DFT results

SiH4 on Ru(0001) in the presence of preadsorbed acac (1.9 ligands/nm²) (1.59 nm² cell, acac: acetylacetonate) was studied in rev-vdW-DF2 (remark: an adsorbed state may be short-lived; it may split as it lands), where its closest H(ads)–Ru(surf) contact equals 1.83 Å and its longest Si-H bond length in the adsorbate equals 1.52 Å.